First-principles data

Calculations on Hf3O8Ti (I-42m) with PET-MAD-S 1.6 (machine-learned potential) yield a formation energy referenced to the P42/nmc phases of HfO2 and TiO2 of -37.41 meV atom⁻¹.

With GGA-PBE, we obtain for hafnium titanate (HfTiO4) (I4_1/a) (remark: doubtful: the cell and its end members may not have kept one structure) a formation energy referenced to the P42/nmc phases of HfO2 and TiO2 of -62.88 meV atom⁻¹.